Simulation summary

Calculations on monoclinic TaZrHf3S6Se4 (Cm) with MACE-MPA-0 (machine-learned potential) (remark: doubtful: it includes the strain energy of another functional's geometry) yield a mixing energy relative to Hf3Zr2S6Se4 and Hf3Ta2S6Se4 in the Cm structure of 0.862 meV per atom.